{"formula": "HfH(NH)Cl(ads) on HfN(100) with Hf/N termination", "xc": "rev-vdW-DF2", "shortest bond from adsorbate Hf to surface N [Å]": 2.11, "shortest bond from adsorbate Hf to surface Hf [Å]": 3.05, "shortest bond from adsorbate Cl to surface Hf [Å]": 2.70, "shortest bond from adsorbate H to surface Hf [Å]": 2.01, "shortest bond from adsorbate N to surface Hf [Å]": 2.18, "Hf-Cl bond length within the adsorbate [Å]": 2.54}